DFT results

[r2SCAN (VASP)] hexagonal carborundum [P63mc], substitutional Sc on the Si site at the (3,1) single Shockley stacking fault on the (0001) plane, 4H, Zhdanov indices toward the Si-face, defect charge -1, vs. its bulk cubic site on the low-energy side of the polar SF (remark: not checked against measurements; uncertain by about 0.005 eV from the potential step across the fault): site energy (0.9 Å from the fault's middle towards the anion face, in cubic stacking) = 0.223 eV, site energy (1.6 Å from the fault's middle towards the cation face, in hexagonal stacking) = 0.162 eV, site energy (3.5 Å from the fault's middle towards the anion face, in cubic stacking) = 0.027 eV, site energy (4.1 Å from the fault's middle towards the cation face, in hexagonal stacking) = -0.045 eV, site energy (14.2 Å from the fault's middle towards the cation face, in hexagonal stacking) = 0.259 eV